DFT results

Au₅Ga(101̄2) (P6₃/mcm, hexagonal) / r2SCAN / electron work function 4.89 eV
HfN/2.6 nm HfO₂/0.4 nm SiO₂ gate stack with 3 N in the O layer / PBEsol / work of separation per unit area 8.56 J/m^2